Calculated properties

Within DFT (PBEsol), Cr1 F6 Fe1 Tl2 [I4/mmm] is found to have a max. atomic spin moment ms of 3.276 μ_B.